According to PBEsol+SOC, Ti₂ZnN MAX phase has a N(E) within ~0.4 eV of EF of 0.540 states/eV per atom.
At the SG4 level, PdAgSn4 (space group P4/mmm) (remark: doubtful) shows a N(E) within ~0.4 eV of EF of 0.474 states/eV per atom.
At the SOGGA11 level, Ti₄Cu₂O (space group Fd-3m) shows a N(E) within ~0.4 eV of EF of 0.988 states/eV per atom and a largest on-site spin moment of 0.000 Bohr magnetons.
According to HSE12s, Ca₄Ni (space group R-3m) has a N(E) within ~0.4 eV of EF of 0.621 states/eV per atom.
According to DFT-LDA, the point defect Sb_Ge in BaAuGe (space group P2₁3) (substituted fraction x = 1/8) has a N(E) within ~0.4 eV of EF of 0.478 states/eV per atom.
According to BEEF-vdW, La₃NiAl₅ (space group P31m) has a N(E) within ~0.4 eV of EF of 0.696 states/eV per atom.
At the DFT (PBEsol) level, a neutral Ru vacancy (4-fold site) in ZrRu6P4 (space group P-6m2) (33-atom cell) shows a N(E) within ~0.4 eV of EF of 0.455 states/eV per atom.
According to r2SCAN meta-GGA, Si₂CGe (space group Cmm2) has a N(E) within ~0.4 eV of EF of 0.044 states/eV per atom.
At the HSE06 hybrid DFT level, the neutral point defect V_Ca (next to 6 Ba and 6 Ca) in Ba₄Ca₅ (space group I4/mmm) (27-atom supercell) shows a N(E) within ~0.4 eV of EF of 1.183 states/eV per atom.
At the DFT (PBEsol) level, the neutral point defect V_O (next to 1 Ru) in Sr₄RuFeO₈ (space group Cmmm) (28-atom supercell) (remark: doubtful) shows a N(E) within ~0.4 eV of EF of 0.448 states/eV per atom, a spin polarisation of the electronic states near the Fermi level of -19.94 %, a total spin magnetic moment of the cell of 4.935 Bohr magnetons and a largest on-site spin moment of 2.486 Bohr magnetons.
At the SOGGA level, Nb5Ga2Sb (space group I4/mcm) shows a N(E) within ~0.4 eV of EF of 0.376 states/eV per atom.
According to HISS, PtNi₃Si₂ (space group P4mm) has a N(E) within ~0.4 eV of EF of 0.125 states/eV per atom.
At the DFT (PBEsol) level, the neutral point defect V_Ti in TiNb₂ (space group I4/mmm) (27-atom supercell) shows a N(E) within ~0.4 eV of EF of 1.462 states/eV per atom.
According to LDA+SOC, Mg4Ir2GeSi (space group P-6m2) has a N(E) within ~0.4 eV of EF of 0.298 states/eV per atom.
At the AM05 level, AgMnTiS₄ (space group Imma) shows a N(E) within ~0.4 eV of EF of 0.504 states/eV per atom and a largest on-site spin moment of 3.029 Bohr magnetons.
According to WC, InAlSeS (space group Cm) has a N(E) within ~0.4 eV of EF of 0.091 states/eV per atom.
At the r2SCAN+SOC level, Ge substituting for Pt in PtTe2 (space group P-3m1) (1 in 9) shows a N(E) within ~0.4 eV of EF of 0.341 states/eV per atom.
At the rev-vdW-DF2 level, Zr4CS (space group P2/m) shows a N(E) within ~0.4 eV of EF of 0.711 states/eV per atom.
According to HSE06 hybrid DFT, the point defect Hf_Zr (site 1 of 2) in Zr₃TiN₄ (space group I4/mmm) (Hf doping level: 16.7%) has a N(E) within ~0.4 eV of EF of 0.298 states/eV per atom.
According to AM05, the point defect Cd_Al in MoSi2-type Au₂Al (space group I4/mmm) (substituted fraction x = 1/16) has a N(E) within ~0.4 eV of EF of 0.255 states/eV per atom.
According to OFR2, the point defect In_Ag in AgCuAu₂Sn₂ (space group C2/m) (substituted fraction x = 1/6) has a N(E) within ~0.4 eV of EF of 0.319 states/eV per atom.
According to DFT (PBEsol), Bi substituting for Nb (site 3 of 3) in a sheet of Nb3ReSe8 (1 in 9) has a N(E) within ~0.4 eV of EF of 0.368 states/eV per atom, a spin polarisation of the electronic states near the Fermi level of -2.32 %, a total spin magnetic moment of the cell of 0.795 Bohr magnetons and a largest on-site spin moment of 0.151 Bohr magnetons.
At the DFT-LDA level, AlB2-type yttrium disilicide shows a N(E) within ~0.4 eV of EF of 0.531 states/eV per atom.
According to r2SCAN meta-GGA, CuAuAgIn₂Sn (space group Pmm2) has a N(E) within ~0.4 eV of EF of 0.337 states/eV per atom and a mixing energy relative to Au₂AgIn₂Sn and Cu₂AgIn₂Sn in the P-4m2 structure of 3.935 meV per atom.
According to HSE06 hybrid DFT, the point defect Na_Zr (site 1 of 2) in Hf₄Zr₃Ti (space group Pmn2₁) (substituted fraction x = 1/12) has a N(E) within ~0.4 eV of EF of 0.648 states/eV per atom.
At the DFT-LDA level, the point defect Au_Pt in Pt₄Cu₃Al (space group C2/m) (substituted fraction x = 1/16) shows a N(E) within ~0.4 eV of EF of 0.411 states/eV per atom.
At the GAM level, Zr7CN6 (space group C2/m) shows a N(E) within ~0.4 eV of EF of 0.325 states/eV per atom.
At the DFT-LDA level, TiNb3Si2 (space group Fmm2) shows a N(E) within ~0.4 eV of EF of 0.711 states/eV per atom.
According to r2SCAN meta-GGA, Ta₂Al (space group I4₁/amd) has a N(E) within ~0.4 eV of EF of 0.463 states/eV per atom.
According to DFT-LDA, the point defect N_O (6-fold site) in Ca₆TaO₈ (space group I4/mmm) (substituted fraction x = 1/16) has a N(E) within ~0.4 eV of EF of 0.240 states/eV per atom.
According to HSE06 hybrid DFT, the point defect Lu_Y in LaYOs₄ (space group F-43m) (substituted fraction x = 1/4) has a N(E) within ~0.4 eV of EF of 0.745 states/eV per atom.
At the r2SCAN+SOC level, a neutral La vacancy in CaLaAgSi3 (space group Fmmm) (24-atom cell) shows a N(E) within ~0.4 eV of EF of 0.283 states/eV per atom.